Formula  Space group  Functional  Remark  Enthalpy of mixing ΔH_mix from the P63/mmc end members Ag3Sn and Ag3Sb [meV atom⁻¹]
Ag6SnSb  P-6m2  DFT-PBEsol  doubtful  0.576